Calculated properties

TaNb5S6 (P-31m), biaxially strained by +2% in the (0001) plane by PBEsol → volume per atom 15.5 A^3/atom
Na2PbHgCl6 (R3) by r²SCAN → conduction-band effective mass 1.00 m_0
YAuSe2 (R-3m) by PBEsol → orientationally averaged effective hole mass (harmonic average) 0.387 m_0, G_Hill 7.13 GPa, E_VRH 20.43 GPa, elastic stiffness coefficient c11 53.25 GPa, elastic stiffness coefficient c12 28.68 GPa
Ta5Pd2 (I4/mmm), biaxially strained by +1.6% in the (001) plane by r²SCAN → lowest ω_opt(Γ) (< 0 if imaginary) 63.97 1/cm